DFT results

Q: What does B2GP-PLYP-D3(BJ)//ωB97X-D3(BJ) give for the gas-phase dissociative ionization e⁻ + RhMe(CO)3 → Rh(CO)3⁺ + CH3 + 2 e⁻ (remark: not checked against measurements)?
A: The thermodynamic threshold energy at 0 K is 10.02 eV.

Task: estimate the RPBE//rev-vdW-DF2 result for adsorbed cyclo[CH(SiH₃)CHCHCHCH] on the Si-terminated tetragonal MoSi₂(112) surface (remark: the same calculation in rev-vdW-DF2 missed its lab check).
Answer: Ead (negative = bound) -0.61 eV and formation energy referenced to gas-phase SiH₄, CH₄ and H₂ 6.07 eV

Task: estimate the r²SCAN+rVV10 result for a neutral S atom on Si's site in Cl-covered Si(001)-2×1 (periodic surface cell, 2.36 nm²) (remark: includes a rearrangement of the surface).
Answer: mean S–host bond length with S in the top atomic layer 2.33 Å and mean length of the S atom's bonds to the host (in the third atomic layer (under a dimer row)) 2.29 Å

Q: What does RPBE on PBEsol geometries give for Pt on Cu's site at the 1/2⟨110⟩ 60° dislocation in Cu (Fm-3m) (Burgers vector 1/2⟨110⟩, line along ⟨110⟩, glide plane (111), one defect per 7.6 Å of line) (remark: the same calculation in r2SCAN missed its lab check)?
A: The defect–dislocation interaction energy, with attraction counted as positive is 0.09 eV.